Relaxed structures from a DFT study of these cases:
- C on O's site with added H near the interface of amorphous HfO2 on amorphous In3GaZn2O8
- C on O's site near the interface of amorphous HfO2 on amorphous In3GaZn2O8

They can include metastable forms and reference structures, such as a clean host or a free molecule. Learned potentials proposed many of the starting structures, and made any amorphous part.

A periodic cell (CGa10HHf40In30O159Zn20, charge +5), relaxed in r2SCAN:
261
Lattice="11 0 0 0 11 0 0 0 26.6804" pbc="T T T"
O 5.224 3.362 0.027
In 1.729 9.27 0.149
O 4.333 5.836 0.348
O 5.016 0.049 0.505
Ga 0.827 4.093 0.734
O 3.444 8.313 0.764
In 9.62 1.844 0.885
O 10.504 5.403 0.979
O 0.483 7.766 1.137
Zn 4.914 1.838 1.159
O 7.009 5.45 1.448
Zn 6.92 7.517 1.463
O 7.357 9.682 1.46
O 8.895 7.376 1.672
O 0.601 10.27 1.731
In 9.519 9.456 1.752
In 1.852 0.976 1.895
O 0.524 2.615 1.887
In 4.813 9.563 1.948
Zn 7.139 0.548 2.047
Zn 5.691 4.164 1.978
O 1.935 5.017 2.057
In 3.614 6.561 2.108
O 9.154 0.468 2.428
O 6.394 2.37 2.428
In 8.828 5.247 2.37
Ga 0.673 6.393 2.378
O 3.502 2.122 2.556
O 5.308 7.674 2.791
O 9.087 3.236 2.916
O 3.036 10.429 2.921
Zn 3.078 3.843 3.323
O 4.647 5.055 3.408
O 2.031 7.32 3.368
In 1.39 9.246 3.403
O 5.706 10.83 3.466
O 10.494 5.845 3.706
In 0 3.356 3.909
O 10.245 9.169 3.866
Zn 4.093 0.803 3.965
Zn 7.497 2.485 3.959
O 0.635 1.238 4.181
In 9.865 0.213 4.41
O 7.884 5.597 4.486
In 5.922 6.569 4.522
O 7.404 8.167 4.473
In 9.297 7.388 4.575
H 2.545 6.97 4.738
O 1.89 3.598 4.846
O 7.934 0.763 4.93
In 6.68 9.937 5.077
O 3.113 6.678 5.523
O 1.587 9.745 5.46
O 3.508 1.116 5.787
O 7.087 3.198 5.805
O 10.006 3.548 5.76
Ga 8.413 4.472 5.85
In 1.449 1.182 6.089
O 4.934 9.507 6.201
In 2.497 4.868 6.333
C 2.272 9.406 6.463
O 10.374 0.287 6.59
O 5.438 6.798 6.557
O 9.796 7.751 6.551
Ga 3.845 7.956 6.746
Zn 5.508 3.31 6.938
Ga 4.453 0.098 7.006
In 7.864 1.306 6.978
O 7.69 10.126 7.032
Zn 9.63 9.552 7.071
O 5.764 1.396 7.342
O 2.22 10.317 7.415
O 3.906 4.08 7.561
O 8.671 5.167 7.565
O 0.98 5.397 7.564
In 10.623 3.87 7.806
O 1.056 2.206 7.934
Ga 9.138 6.899 8.006
Zn 6.21 6.118 8.144
O 9.097 2.316 8.263
O 3.222 7.763 8.544
O 6.306 4.054 8.728
In 10.66 0.708 8.764
O 7.547 7.531 8.781
In 6.757 9.568 8.811
O 4.668 10.453 8.809
Zn 1.534 6.617 8.961
O 9.967 9.726 9.013
O 10.438 6.882 9.331
Zn 5.503 1.259 9.375
O 7.264 0.554 9.515
Zn 2.172 2.079 9.544
In 2.755 9.619 9.492
In 4.356 4.378 9.641
In 8.073 3.629 9.677
O 10.143 4.18 9.893
O 5.351 6.278 9.938
O 1.578 0.233 9.996
O 4.064 2.282 10.033
O 2.642 5.526 10.225
Ga 10.553 8.647 10.356
O 1.38 8.124 10.538
O 10.133 1.096 10.695
Ga 9.853 5.887 10.846
O 6.467 9.127 10.862
In 7.042 7.12 11.024
In 3.784 7.164 11.029
O 8.064 5.321 11.154
In 8.191 0.68 11.335
O 1.635 2.791 11.287
O 9.168 7.736 11.344
O 3.628 9.245 11.449
O 8.272 2.758 11.647
In 10.507 2.96 11.71
Zn 0.745 0.39 11.827
Ga 5.247 10.033 11.875
O 4.11 4.125 12.071
In 2.015 4.722 12.092
O 10.892 9.633 12.098
O 5.617 0.856 12.153
In 3.855 2.048 12.191
O 10.881 5.184 12.212
O 5.445 6.887 12.544
In 1.402 8.295 12.785
Zn 8.017 4.256 12.92
O 2.681 6.596 12.957
O 7.96 10.559 13.007
O 10.792 1.476 13.204
In 9.225 8.809 13.199
Ga 4.976 5.24 13.269
O 2.597 0.883 13.354
O 6.345 4.137 13.743
O 5.235 9.845 13.745
O 10.771 7.44 13.836
O 1.285 3.894 13.949
O 7.791 7.635 14.032
Zn 5.952 8.007 14.119
Hf 6.44 0.422 14.357
O 9.242 4.469 14.381
Hf 10.991 5.534 14.413
Zn 3.356 10.373 14.391
O 2.321 8.717 14.626
Hf 1.224 1.997 14.699
Zn 9.879 0.674 14.839
O 5.153 1.907 14.995
O 4.316 5.347 14.995
O 8.16 0.341 15.419
O 0.595 10.909 15.352
Hf 3.171 7.036 15.451
Zn 8.303 6.72 15.609
O 10.535 2.406 15.703
Hf 5.831 3.906 15.745
O 4.941 8.007 15.728
O 1.507 5.921 15.812
O 2.507 2.366 16.204
O 9.994 5.916 16.228
O 5.901 10.804 16.219
O 7.481 2.738 16.275
O 3.148 10.712 16.298
Hf 9.252 3.816 16.446
O 6.954 5.44 16.366
Hf 1.391 9.722 16.754
Hf 4.354 1.224 16.876
O 7.663 7.959 17.044
O 4.703 3.389 17.309
O 2.533 7.856 17.282
Hf 5.842 8.954 17.28
Hf 7.81 0.904 17.363
O 10.825 8.277 17.366
O 0.143 4.131 17.582
Hf 0.646 6.39 17.668
O 9.523 10.694 17.661
Hf 2.015 3.32 17.899
O 9.241 2.108 18.21
O 8.623 4.645 18.192
O 5.966 1.293 18.333
Hf 9.073 8.812 18.346
Hf 7.085 6.026 18.357
O 5.333 7.409 18.463
O 4.512 9.938 18.548
O 7.26 10.05 18.541
O 1.316 10.678 18.491
O 3.372 1.899 18.672
O 2.198 5.182 18.699
O 0.898 2.148 19.108
Hf 10.498 0.58 19.249
O 5.981 4.829 19.344
Hf 10.056 3.701 19.44
Hf 3.639 8.178 19.44
Hf 5.245 3.019 19.458
O 10.691 5.89 19.492
O 8.36 7.196 19.48
O 1.523 7.736 19.744
O 10.032 9.495 19.999
Hf 2.519 0.701 20.117
Hf 5.916 10.746 20.07
O 6.832 2.448 20.508
Hf 1.548 5.791 20.645
O 4.524 1.071 20.743
O 9.825 1.964 20.685
O 8.717 4.528 20.727
O 3.64 6.585 20.675
O 2.73 9.733 20.763
O 5.093 9.067 20.933
O 0.646 0.207 21.006
O 0.492 4.008 21.024
Hf 9.305 6.37 21.146
O 4.304 3.716 21.16
Hf 0.72 9.086 21.202
O 7.36 10.709 21.392
O 2.304 1.959 21.726
O 0.119 6.985 21.879
Hf 7.49 3.505 21.988
Hf 0.314 2.167 22.076
O 8.022 7.63 22.075
Hf 4.408 5.51 22.244
O 6.422 5.23 22.389
O 2.265 5.626 22.544
Hf 3.899 9.159 22.613
Hf 8.22 9.539 22.643
Hf 4.156 2.187 22.666
O 1.965 8.559 22.835
O 10.232 9.42 22.782
O 4.184 0.058 23.126
O 8.869 5.409 23.091
O 6.201 2.38 23.266
O 8.914 2.632 23.26
O 4.804 7.401 23.304
O 0.633 0.69 23.707
O 4.072 4.075 23.663
O 0.442 3.282 23.804
Hf 7.258 6.613 23.787
Hf 1.349 6.854 23.821
O 8.618 10.921 24.249
O 7.282 8.664 24.253
Hf 9.727 4.226 24.529
Hf 7.548 1.71 24.647
O 3.247 1.889 24.591
Hf 10.516 10.278 24.658
O 6.13 0.213 24.921
O 10.937 5.917 24.944
O 3.679 9.224 24.891
O 5.758 5.819 25.01
O 2.806 6.3 25.066
Hf 4.12 0.148 25.248
Hf 1.179 1.939 25.24
O 0.552 8.505 25.226
O 8.034 3.513 25.489
O 8.408 6.282 25.524
Hf 3.856 4.38 25.626
Hf 4.485 7.417 25.59
Hf 7.277 9.887 26.025
O 10.818 0.631 26.147
O 10.596 3.178 26.192
O 9.286 9.157 26.228
O 2.175 3.536 26.304
Zn 6.913 4.86 26.275
Hf 10.05 7.138 26.374
O 2.364 0.355 26.49
O 6.03 8.322 26.547
O 7.905 0.968 26.642

A periodic cell (CGa10HHf40In30O159Zn20, charge +7), relaxed in r2SCAN:
261
Lattice="11 0 0 0 11 0 0 0 26.6804" pbc="T T T"
O 5.242 3.29 -0.001
In 1.738 9.27 0.242
O 4.391 5.789 0.366
O 5.062 0.013 0.545
Ga 0.856 4.117 0.725
O 3.463 8.283 0.763
In 9.643 1.849 0.891
O 10.52 5.446 0.947
Zn 4.898 1.807 1.178
O 0.395 7.793 1.159
O 7.064 5.499 1.435
O 7.441 9.644 1.488
Zn 6.987 7.566 1.552
Zn 5.708 4.167 1.816
In 9.615 9.432 1.786
O 0.56 2.66 1.898
O 0.659 10.232 1.851
Zn 7.17 0.538 1.998
In 1.838 0.969 1.953
In 4.811 9.537 1.975
O 1.952 5.042 2.085
In 3.633 6.553 2.093
O 8.893 7.42 2.24
In 8.871 5.211 2.347
O 9.196 0.449 2.42
O 6.406 2.366 2.381
Ga 0.687 6.434 2.396
O 3.504 2.094 2.597
O 5.318 7.66 2.821
O 9.101 3.2 2.89
O 3.059 10.39 2.999
Zn 3.11 3.829 3.322
O 4.7 4.991 3.328
O 2.034 7.398 3.346
O 5.744 10.818 3.481
O 10.601 5.724 3.729
In 1.426 9.339 3.676
Zn 7.461 2.497 3.92
In 0.025 3.471 3.853
Zn 4.118 0.77 3.968
O 0.714 1.242 4.128
O 10.334 9.269 4.082
In 9.889 0.343 4.398
O 7.972 5.503 4.425
In 6.036 6.39 4.377
In 9.298 7.396 4.458
H 2.646 6.973 4.555
O 7.359 8.058 4.685
O 7.946 0.81 4.907
O 1.925 3.576 4.927
In 6.787 9.929 5.045
O 3.285 6.619 5.299
O 3.315 0.897 5.747
O 7.059 3.204 5.807
O 10.056 3.468 5.75
Ga 8.456 4.408 5.811
O 2.071 9.021 5.799
In 1.416 1.608 6.037
O 4.988 9.467 6.134
In 2.516 4.978 6.334
Ga 4.268 7.805 6.372
O 5.571 6.523 6.473
O 9.845 7.734 6.479
O 10.536 0.369 6.575
Ga 4.387 0.033 6.917
In 7.778 1.33 6.948
Zn 5.481 3.325 6.948
Zn 9.947 9.559 6.924
C 1.963 8.855 7.033
O 7.847 10.171 6.978
O 5.672 1.353 7.263
O 8.688 5.148 7.506
O 0.94 5.463 7.512
O 3.853 4.065 7.565
O 2.892 8.11 7.674
In 10.588 3.904 7.822
O 1.109 9.393 7.795
Ga 9.172 6.879 7.905
O 1.036 2.298 7.989
O 9.033 2.332 8.232
Zn 6.316 6.065 8.155
In 10.555 0.763 8.749
O 6.275 4.093 8.739
O 4.083 10.672 8.679
O 7.609 7.465 8.759
In 7.478 9.591 8.934
Zn 1.311 6.494 9.078
O 9.681 9.731 9.07
Zn 5.316 1.141 9.29
O 10.365 6.886 9.344
O 7.14 0.616 9.508
Zn 2.159 2.106 9.6
In 4.323 4.409 9.64
In 2.538 9.708 9.607
In 8.021 3.598 9.695
O 5.208 6.422 9.83
O 10.058 4.216 9.891
O 1.359 0.321 9.988
O 4.049 2.318 10.107
O 2.614 5.589 10.187
Ga 10.495 8.637 10.338
O 1.383 8.112 10.415
O 9.947 1.113 10.685
O 6.503 9.167 10.796
Ga 9.733 5.902 10.873
In 6.941 7.131 10.989
O 7.947 5.339 11.154
In 3.729 7.167 11.164
O 1.498 2.865 11.25
O 9.099 7.749 11.332
In 8.004 0.773 11.395
O 3.651 9.274 11.383
O 8.209 2.826 11.691
In 10.425 2.978 11.736
Zn 0.549 0.409 11.798
Ga 5.282 10.039 11.85
O 10.893 9.576 12.048
O 5.705 0.861 12.143
O 4.059 4.196 12.069
In 1.942 4.723 12.073
O 10.809 5.229 12.216
In 3.997 2.11 12.296
O 5.399 6.892 12.549
O 2.58 6.611 12.912
In 1.33 8.306 12.897
Zn 7.965 4.331 12.964
O 7.946 10.543 13.017
O 10.771 1.475 13.212
In 9.159 8.802 13.194
Ga 4.937 5.253 13.319
O 2.666 0.959 13.373
O 6.276 4.101 13.733
O 5.222 9.851 13.713
O 1.252 3.92 13.947
O 10.695 7.473 13.887
O 7.755 7.577 14.015
Zn 5.943 8.027 14.135
Hf 6.46 0.396 14.404
O 9.223 4.463 14.391
Hf 10.963 5.545 14.433
Zn 3.351 10.411 14.408
Hf 1.238 2.016 14.69
O 2.36 8.711 14.652
Zn 9.908 0.657 14.904
O 5.156 1.885 14.978
O 4.306 5.369 15.038
O 0.64 10.901 15.332
O 8.184 0.292 15.448
Zn 8.293 6.718 15.623
Hf 3.191 7.063 15.555
O 10.546 2.402 15.706
O 4.968 8.029 15.749
Hf 5.846 3.887 15.768
O 1.491 5.965 15.804
O 2.51 2.361 16.204
O 9.982 5.899 16.246
O 5.903 10.784 16.231
O 7.486 2.705 16.268
O 3.156 10.7 16.32
O 6.971 5.414 16.38
Hf 9.252 3.8 16.468
Hf 1.391 9.729 16.788
Hf 4.363 1.205 16.895
O 7.692 7.948 17.062
O 4.714 3.368 17.311
O 2.57 7.877 17.335
Hf 5.874 8.945 17.317
Hf 7.838 0.886 17.39
O 10.851 8.261 17.384
O 0.153 4.122 17.585
Hf 0.635 6.358 17.683
O 9.568 10.679 17.675
Hf 2.026 3.302 17.91
O 9.256 2.096 18.221
O 8.637 4.623 18.214
O 5.987 1.279 18.335
Hf 7.107 6.013 18.38
Hf 9.103 8.798 18.372
O 5.358 7.394 18.476
O 1.339 10.675 18.516
O 4.546 9.936 18.57
O 7.297 10.047 18.558
O 3.389 1.882 18.679
O 2.208 5.175 18.687
O 0.909 2.142 19.123
Hf 10.52 0.567 19.28
O 6.003 4.809 19.357
Hf 5.27 2.998 19.466
Hf 10.08 3.685 19.461
O 10.711 5.873 19.509
O 8.389 7.177 19.497
Hf 3.662 8.177 19.462
O 1.551 7.728 19.771
O 10.061 9.483 20.024
Hf 2.552 0.687 20.139
Hf 5.955 10.745 20.097
O 6.86 2.413 20.508
Hf 1.582 5.778 20.648
O 9.846 1.953 20.706
O 3.674 6.563 20.666
O 4.552 1.059 20.757
O 8.751 4.514 20.755
O 2.767 9.726 20.78
O 0.676 0.197 21.03
O 0.522 3.994 21.04
O 5.137 9.062 20.951
O 4.337 3.689 21.164
Hf 9.342 6.358 21.168
Hf 0.756 9.073 21.223
O 7.403 10.704 21.417
O 2.338 1.945 21.745
O 0.165 6.971 21.893
Hf 7.519 3.467 21.989
Hf 0.352 2.15 22.088
O 8.059 7.628 22.085
Hf 4.459 5.488 22.223
O 6.469 5.207 22.385
O 2.32 5.6 22.538
Hf 3.959 9.151 22.635
Hf 4.188 2.169 22.683
Hf 8.262 9.534 22.666
O 2.023 8.551 22.846
O 10.275 9.402 22.815
O 8.905 5.408 23.122
O 4.222 0.054 23.151
O 6.24 2.356 23.282
O 8.951 2.613 23.276
O 4.864 7.374 23.306
O 0.674 0.672 23.742
O 4.119 4.061 23.656
O 0.493 3.252 23.821
Hf 7.286 6.608 23.776
Hf 1.44 6.841 23.801
O 7.312 8.654 24.269
O 8.663 10.905 24.288
Hf 9.773 4.179 24.509
O 3.284 1.878 24.625
Hf 7.573 1.694 24.676
Hf 10.565 10.268 24.684
O 0.003 5.895 24.886
O 3.766 9.203 24.894
O 6.168 0.191 24.956
O 5.814 5.801 25.02
O 2.867 6.28 25.08
O 0.62 8.488 25.246
Hf 4.162 0.127 25.275
Hf 1.23 1.921 25.27
O 8.086 3.501 25.512
Hf 3.901 4.351 25.614
O 8.462 6.324 25.553
Hf 4.544 7.396 25.6
Hf 7.323 9.851 26.046
O 10.87 0.606 26.198
O 10.635 3.174 26.203
O 2.206 3.547 26.314
Zn 7.032 4.92 26.257
Hf 10.172 7.116 26.26
O 9.33 9.098 26.271
O 2.411 0.333 26.547
O 6.077 8.294 26.595
O 7.937 0.946 26.665

A periodic cell (CGa10HHf40In30O159Zn20, charge +7), relaxed in r2SCAN:
261
Lattice="11 0 0 0 11 0 0 0 26.6804" pbc="T T T"
In 1.738 9.264 0.244
O 4.357 5.772 0.387
O 5.078 0.015 0.526
O 3.46 8.268 0.746
Ga 0.853 4.111 0.777
In 9.63 1.857 0.883
O 10.519 5.45 0.967
O 0.377 7.798 1.139
Zn 4.918 1.808 1.162
O 7.034 5.5 1.425
Zn 6.977 7.562 1.544
O 7.45 9.645 1.489
Zn 5.673 4.18 1.82
In 9.619 9.435 1.783
O 0.654 10.231 1.813
In 1.851 0.959 1.942
In 4.823 9.529 1.95
Zn 7.17 0.538 2.004
O 0.566 2.658 1.994
O 1.923 5.062 2.144
In 3.61 6.57 2.113
O 8.873 7.415 2.232
In 8.843 5.23 2.325
O 9.197 0.474 2.409
O 6.414 2.382 2.366
Ga 0.677 6.492 2.41
O 3.519 2.093 2.577
O 5.312 7.656 2.822
O 9.098 3.229 2.896
O 3.096 10.378 2.938
Zn 3.098 3.809 3.31
O 4.673 4.99 3.343
O 2.004 7.484 3.344
O 5.759 10.818 3.465
O 10.594 5.773 3.746
In 1.405 9.467 3.718
Zn 4.12 0.754 3.949
Zn 7.454 2.501 3.914
In -0.001 3.616 3.852
O 10.28 9.268 4.046
O 0.889 0.814 4.143
In 9.891 0.358 4.377
O 7.965 5.501 4.419
In 6.025 6.383 4.377
H 2.572 7.002 4.536
In 9.275 7.413 4.459
O 7.336 8.044 4.715
O 7.947 0.808 4.893
O 1.879 3.508 4.912
In 6.776 9.925 5.039
O 3.207 6.616 5.283
O 3.37 0.936 5.747
O 10.044 3.439 5.729
O 7.056 3.198 5.8
Ga 8.447 4.403 5.804
O 2.086 9.046 5.805
In 1.425 1.551 6.007
O 4.972 9.453 6.121
In 2.513 4.94 6.309
Ga 4.214 7.801 6.339
O 5.508 6.505 6.46
O 9.851 7.743 6.477
O 10.483 0.389 6.572
Ga 4.407 0.029 6.915
In 7.802 1.323 6.934
Zn 5.48 3.304 6.946
Zn 9.91 9.571 6.911
C 1.958 8.881 7.039
O 7.83 10.164 6.973
O 5.699 1.341 7.272
O 8.709 5.141 7.489
O 0.943 5.435 7.494
O 3.845 4.039 7.551
O 2.865 8.109 7.677
In 10.591 3.883 7.812
O 1.116 9.447 7.79
Ga 9.175 6.876 7.895
O 1.042 2.271 7.959
Zn 6.29 6.087 8.137
O 9.033 2.333 8.233
In 10.56 0.756 8.748
O 6.275 4.107 8.722
O 7.605 7.457 8.744
O 4.094 10.666 8.675
In 7.474 9.586 8.935
Zn 1.316 6.489 9.051
O 9.679 9.728 9.063
Zn 5.327 1.135 9.291
O 10.371 6.881 9.331
O 7.147 0.607 9.517
Zn 2.161 2.106 9.579
In 4.322 4.408 9.625
In 2.544 9.712 9.608
In 8.017 3.604 9.687
O 5.203 6.423 9.823
O 10.06 4.212 9.882
O 1.366 0.324 9.991
O 4.052 2.317 10.092
O 2.614 5.586 10.171
Ga 10.501 8.634 10.326
O 1.386 8.111 10.398
O 9.952 1.11 10.683
O 6.5 9.157 10.795
Ga 9.737 5.899 10.863
In 6.938 7.123 10.984
O 7.95 5.337 11.148
O 1.505 2.864 11.236
In 3.725 7.166 11.155
O 9.102 7.745 11.319
In 8.01 0.773 11.398
O 3.65 9.273 11.386
O 8.21 2.827 11.684
In 10.428 2.977 11.726
Zn 0.553 0.408 11.799
Ga 5.283 10.036 11.85
O 10.895 9.573 12.04
O 5.698 0.861 12.142
O 4.058 4.194 12.061
In 1.941 4.723 12.061
O 10.808 5.224 12.209
In 3.982 2.106 12.275
O 5.396 6.888 12.544
O 2.574 6.609 12.897
In 1.331 8.307 12.894
Zn 7.966 4.327 12.962
O 7.944 10.539 13.016
O 10.772 1.478 13.209
In 9.158 8.797 13.183
Ga 4.934 5.249 13.315
O 2.663 0.958 13.37
O 6.278 4.104 13.736
O 5.222 9.848 13.714
O 1.255 3.921 13.94
O 10.694 7.47 13.88
O 7.755 7.575 14.01
Zn 5.941 8.022 14.132
Hf 6.456 0.397 14.405
O 9.224 4.465 14.389
Hf 10.964 5.545 14.427
Zn 3.351 10.411 14.407
O 2.364 8.708 14.648
Hf 1.239 2.018 14.688
Zn 9.909 0.658 14.904
O 5.159 1.887 14.988
O 4.304 5.371 15.035
O 0.64 10.902 15.331
O 8.181 0.305 15.445
Zn 8.291 6.721 15.622
Hf 3.193 7.066 15.56
O 10.547 2.405 15.704
Hf 5.844 3.891 15.771
O 1.491 5.968 15.801
O 4.972 8.028 15.751
O 2.509 2.362 16.204
O 9.982 5.902 16.241
O 5.903 10.784 16.232
O 7.486 2.713 16.275
O 3.156 10.7 16.319
O 6.967 5.42 16.382
Hf 9.254 3.804 16.467
Hf 1.39 9.734 16.792
Hf 4.363 1.206 16.898
O 7.694 7.951 17.063
O 4.71 3.372 17.314
O 2.569 7.882 17.337
Hf 5.876 8.947 17.318
Hf 7.839 0.892 17.391
O 10.85 8.263 17.385
O 0.154 4.124 17.584
Hf 0.632 6.359 17.679
O 9.569 10.684 17.675
Hf 2.028 3.305 17.91
O 9.257 2.1 18.225
O 8.64 4.63 18.212
O 5.987 1.283 18.336
Hf 7.109 6.017 18.382
Hf 9.104 8.803 18.373
O 5.359 7.398 18.48
O 1.337 10.683 18.518
O 4.548 9.94 18.571
O 7.298 10.051 18.56
O 3.388 1.884 18.682
O 2.206 5.179 18.686
O 0.909 2.15 19.127
Hf 10.519 0.573 19.283
O 6.005 4.812 19.359
Hf 5.271 3.001 19.469
Hf 10.081 3.69 19.462
O 10.711 5.877 19.509
O 8.39 7.183 19.501
Hf 3.662 8.184 19.465
O 1.55 7.735 19.776
O 10.062 9.491 20.024
Hf 2.55 0.695 20.146
Hf 5.954 10.75 20.1
O 6.859 2.415 20.513
Hf 1.581 5.784 20.647
O 9.846 1.959 20.711
O 3.673 6.567 20.664
O 4.551 1.065 20.761
O 8.746 4.519 20.751
O 2.765 9.733 20.781
O 0.674 0.205 21.034
O 0.516 4.001 21.049
O 5.134 9.067 20.954
O 4.336 3.695 21.165
Hf 9.341 6.358 21.171
Hf 0.755 9.079 21.225
O 7.399 10.701 21.424
O 2.334 1.956 21.75
O 0.162 6.975 21.896
Hf 7.522 3.471 21.993
Hf 0.348 2.158 22.098
O 8.059 7.622 22.095
Hf 4.456 5.495 22.225
O 6.466 5.206 22.394
O 2.318 5.605 22.537
Hf 3.956 9.153 22.639
Hf 4.186 2.181 22.686
Hf 8.258 9.53 22.672
O 2.023 8.553 22.846
O 10.273 9.406 22.815
O 8.902 5.396 23.127
O 4.201 0.064 23.151
O 6.238 2.365 23.285
O 8.951 2.615 23.283
O 4.858 7.371 23.307
O 0.681 0.674 23.747
O 4.112 4.072 23.658
O 0.487 3.255 23.841
Hf 7.282 6.601 23.786
Hf 1.435 6.844 23.801
O 7.311 8.646 24.278
O 8.663 10.903 24.286
Hf 9.768 4.184 24.525
O 3.291 1.902 24.639
Hf 7.572 1.687 24.672
Hf 10.567 10.271 24.683
O 6.168 0.183 24.934
O 0 5.896 24.887
O 3.772 9.202 24.891
O 5.806 5.804 25.035
O 2.859 6.272 25.08
O 0.618 8.489 25.24
Hf 4.161 0.13 25.268
Hf 1.231 1.923 25.282
O 8.101 3.48 25.537
Hf 3.883 4.34 25.62
O 8.46 6.295 25.557
Hf 4.531 7.388 25.609
Hf 7.317 9.854 26.048
O 10.859 0.619 26.193
O 10.651 3.181 26.242
Zn 7.004 4.88 26.256
Hf 10.164 7.116 26.255
O 9.323 9.095 26.263
O 2.209 3.529 26.373
O 2.409 0.332 26.531
O 6.061 8.302 26.605
O 7.926 0.937 26.66
O 5.259 3.297 26.662
